Calculated properties

| formula | symmetry | functional | remark | computed DD-RSH-CAM minimum direct gap minus fundamental gap [eV] |
|---|---|---|---|---|
| tetragonal BeCdSi2P4 | I-4 | DD-RSH-CAM with spin-orbit coupling | - | 0.02 |
| monoclinic GaAlSe3 | Cc | DD-RSH-CAM with spin-orbit coupling | - | 0.00 |
| monoclinic CaGeSe2 | Pm | DD-RSH-CAM with spin-orbit coupling | - | 0.00 |
| rhombohedral ZnGaAsS | R3m | DD-RSH-CAM with spin-orbit coupling | - | 0.00 |
| rhombohedral Cs2TiW3O12 | R-3m | DD-RSH-CAM with spin-orbit coupling | - | 0.08 |
| rhombohedral Al3O3N | R-3m | DD-RSH-CAM | - | 0.00 |
| tetragonal TmAgS2 | I41md | DD-RSH-CAM | 4f levels left out | 1.22 |